{"compound": "the reaction CCCC* → CCC* + C* on Ni-terminated δ-Ni2Si(100) (axes b < a < c)", "method": "RPBE//rev-vdW-DF2", "remark": "not checked against measurements", "surface reaction energy ΔE, each adsorbate in its own cell [eV]": 0.92}
{"compound": "CN(ads) → C(ads) + N(ads) on W(110)", "method": "rev-vdW-DF2", "remark": "not checked against measurements", "surface reaction energy ΔE, each adsorbate in its own cell [eV]": -0.63}
{"compound": "the reaction CH3C(CH3)O* → CH3C(CH2)O* + H* on Ru(0001)", "method": "r2SCAN+rVV10//rev-vdW-DF2", "remark": "not checked against measurements", "surface reaction energy ΔE, each adsorbate in its own cell [eV]": -0.74}
{"compound": "CH₃C(O)CHO(ads) → CH₃C(CH)O(ads) + O(ads) on the Cu(111) surface", "method": "RPBE//rev-vdW-DF2", "remark": "not checked against measurements", "surface reaction energy ΔE, each adsorbate in its own cell [eV]": 0.25}
{"compound": "amorphous WO3 with 4.1 OH per nm² (a model of tungsten's native oxide)", "system": "reaction O-[C3H9Si]* + Hf(NMe2)4 → O-Hf(NMe2)3* + [C3H9Si]NMe2 (Hf(NMe2)4 = tetrakis(dimethylamido)hafnium) at a full inhibitor layer of (dimethylamino)trimethylsilane (bound by SiMe3(NMe2) + H* → SiC3H9* + C2H7N; 2.7 per nm²), less one molecule per cell,, 1.46 nm² cell", "method": "HSE06-D3(BJ)//r2SCAN+rVV10", "remark": "not checked against measurements; one patch of a glass that a learned potential made", "reaction energy from the separated reactants to the adsorbed products [eV]": 0.17, "reaction energy including product desorption, relative to the separated reactants [eV]": -0.75}
{"compound": "bare Mo(110)", "system": "reaction C4H9S* → C4H8 + SH* at a full inhibitor layer of butanethiol (bound by BuSH → C4H9S* + ½ H2; 5.9 per nm²), 1.54 nm² cell", "method": "optB88-vdW//r2SCAN+rVV10", "remark": "r2SCAN+rVV10 missed its lab check on layers' densities and losses", "reaction energy ΔE, products in the adsorbed state [eV]": 1.06, "reaction energy to the separated products [eV]": 1.62, "energy required to desorb the gaseous product [eV]": 0.56}
{"compound": "dried a-SiO₂ substrate with strained Si exposed at the surface and free OH at 1.4 groups/nm²", "system": "reaction SiHCl3 → SiHCl2* + Cl* (opening one of the surface's Si-O bonds), 1.45 nm² supercell", "method": "HSE06-D3(BJ)//r2SCAN+rVV10", "remark": "not checked against measurements; one patch of a glass that a learned potential made; the slab has a lower form", "ΔE_rxn (separated reactants → adsorbed products, surface annealed) [eV]": -1.49}
{"compound": "Si(110) with one F on each top Si atom", "system": "etch step (*Si)(*SiF)2SiF + F(g) → (*SiF)2SiF2 + *Si• (F• breaking the Si-Si back bond), 1.25 nm² surface cell", "method": "HSE06-D3(BJ)//r2SCAN+rVV10", "remark": "not checked against measurements", "reaction energy ΔEr from the isolated reactants to the product [eV]": -3.32}
{"compound": "reaction Al(CH3CH(CH2)CH3)2* + TiCpCl3* → Al(CH3CH(CH2)CH3)2Cl* + TiCpCl2* on Al-terminated Al3Ti(110)", "method": "r2SCAN+rVV10//rev-vdW-DF2", "remark": "this method puts whole depositions too far uphill; may include the slab's own magnetism", "surface reaction energy ΔE, each adsorbate in its own cell [eV]": -1.02}
{"compound": "AlN(0001) with a mixed 3:1 NH₂:NH₃ termination, one group on every top Al atom", "system": "reaction N-H* + HfCp(NMe2)3 → N-Hf(NMe2)3* + CpH (HfCp(NMe2)3 = (cyclopentadienyl)tris(dimethylamido)hafnium), 1.00 nm² supercell", "method": "optB88-vdW//r2SCAN+rVV10", "remark": "not checked against measurements; the polar slab has an unscreened field", "ΔE, separated reactants → separated products, annealed surface [eV]": 0.27}
{"compound": "a-Si₃N₄ slab terminated by NH₂ (4.3 nm⁻²) and NH (4.3 nm⁻²)", "system": "reaction N-H* + Ru(EtCp)2 → N-Ru(EtCp)* + EtCpH (Ru(EtCp)2 = bis(ethylcyclopentadienyl)ruthenium) at a full inhibitor layer of butylamine (bound by BuNH2 → C4H11N*; 1.7 per nm²), 1.16 nm² supercell", "method": "rev-vdW-DF2//r2SCAN+rVV10", "remark": "not checked against measurements; its edge-sharing tetrahedra may be unusually reactive; one patch of a glass that a learned potential made; the slab has a lower form", "reaction energy from the separated reactants to the adsorbed products [eV]": 0.95, "reaction energy including product desorption, relative to the separated reactants [eV]": 1.86}
{"compound": "decomposition of adsorbed Si(CH₃)₂(OC(CH₃)(CHC(CH₃)(O))) to adsorbed acetylacetonate and adsorbed Si(CH₃)₂ on Ir(111)", "system": "acac: acetylacetonate", "method": "r2SCAN+rVV10//rev-vdW-DF2", "remark": "not checked against measurements", "surface reaction energy ΔE, each adsorbate in its own cell [eV]": 0.22}
{"compound": "otherwise H-passivated 4H-SiC(11-20)", "system": "reaction SiH2(g) → SiH2* (addition to dangling bonds; one Si atom bonds to the bare site) at a bare Si atom, adjacent C-H group, surface supercell of 1.07 nm²", "method": "HSE06-D3(BJ)//r2SCAN+rVV10", "remark": "not checked against measurements; a structure isn't fully relaxed", "overall reaction energy, from the separated reactants to the product [eV]": -2.92}
{"compound": "CH₃CH(ads) → CH₂CH(ads) + H(ads) on TiN(100) with mixed N/Ti termination", "method": "r2SCAN+rVV10//rev-vdW-DF2", "remark": "not checked against measurements", "surface reaction energy ΔE, each adsorbate in its own cell [eV]": 0.35}
{"compound": "AlH₃I(ads) → AlH₂I(ads) + H(ads) on Al₃Sc(111) with mixed Al/Sc termination", "method": "optB88-vdW//rev-vdW-DF2", "remark": "this method puts whole depositions too far uphill; a pose with a barely broken bond is lower", "surface reaction energy ΔE, each adsorbate in its own cell [eV]": -0.78}
{"compound": "the reaction SiH2Cl2* → SiHCl2* + H* on Rh(211)", "method": "rev-vdW-DF2", "remark": "not checked against measurements", "surface reaction energy ΔE, each adsorbate in its own cell [eV]": -1.75}
{"compound": "amorphous Al₂O₃ surface bearing 7.2 OH groups per nm²", "system": "reaction C3H7Cl2Si* + H* → C3H8 + Cl2Si* at a full inhibitor layer of trichloro(propyl)silane (bound by Si(nPr)Cl3 + H* → SiC3H7Cl2* + HCl; 2.7 per nm²), 1.11 nm² supercell", "method": "HSE06-D3(BJ)//r2SCAN+rVV10", "remark": "r2SCAN+rVV10 missed its lab check on layers' densities and losses; one patch of a glass that a learned potential made; the slab has a lower form", "reaction energy ΔE, products in the adsorbed state [eV]": 2.43, "reaction energy to the separated products [eV]": 2.49, "energy required to desorb the gaseous product [eV]": 0.06}
{"compound": "formation of AlH* and N(CH₃)₃* from AlH(N(CH₃)₃)* on the (111)-oriented Ni surface", "method": "optB88-vdW//rev-vdW-DF2", "remark": "this method puts whole depositions too far uphill", "surface reaction energy ΔE, each adsorbate in its own cell [eV]": 0.09}
{"compound": "splitting of Al(CH₃)₃F* into Al(CH₃)₂F* and CH₃* on the RuAl(100) surface with aluminum as the outermost layer", "method": "RPBE//rev-vdW-DF2", "remark": "this method puts whole depositions too far uphill", "surface reaction energy ΔE, each adsorbate in its own cell [eV]": -0.45}
{"compound": "bond cleavage in SiF₃CH₃* forming SiF₂CH₃* + F* on Si-terminated tetragonal MoSi₂(112) after preadsorption of 14.5 F atoms nm⁻²", "system": "surface cell area 1.24 nm²", "method": "optB88-vdW//rev-vdW-DF2", "remark": "not checked against measurements; the surface itself rearranges; the layer rearranges into a lower form than its reference; an adsorbed state may be short-lived; the layer rearranges into a higher form than its reference, and a lower one may exist; the layer has a lower arrangement that the search missed; may include a further rebuilding of the surface", "surface reaction energy ΔE, each adsorbate in its own cell [eV]": 1.20}
{"compound": "bond scission in adsorbed SiClOC(CH₃)(CHC(CH₃)(O)) yielding the adsorbates SiOC(CH₃)(CHC(CH₃)(O)) and Cl on the Si-terminated (011) facet of IrSi (cell edges b < a < c)", "method": "r2SCAN+rVV10//rev-vdW-DF2", "remark": "not checked against measurements", "surface reaction energy ΔE, each adsorbate in its own cell [eV]": 0.43}
{"compound": "hydroxylated rutile SnO2(110), with 4.7 terminal OH and 4.7 bridging OH per nm²", "system": "reaction O-H* + O-Sn(NMe2)3* → (O)2Sn(NMe2)2* + HNMe2 (later ligand exchange; following O-H* + Sn(NMe2)4 → O-Sn(NMe2)3* + HNMe2; the grafted Sn is bonded to one O and one OH of the surface), 1.29 nm² cell", "method": "r2SCAN+rVV10", "remark": "not checked against measurements; sensitive to the slab's thickness", "ΔE_rxn (separated products, best site found) [eV]": 0.34}
{"compound": "dissociation of cyclo[CH₂CH₂CH₂CHCHCH]* into chd* and H* on the Co(0001) surface", "system": "chd: 1,3-cyclohexadiene", "method": "r2SCAN+rVV10//rev-vdW-DF2", "remark": "not checked against measurements", "surface reaction energy ΔE, each adsorbate in its own cell [eV]": -0.25}
{"compound": "CH₂NH(a) → CH₂(a) + NH(a), NiAl(110), Al/Ni termination", "method": "RPBE//rev-vdW-DF2", "remark": "not checked against measurements", "surface reaction energy ΔE, each adsorbate in its own cell [eV]": 0.05}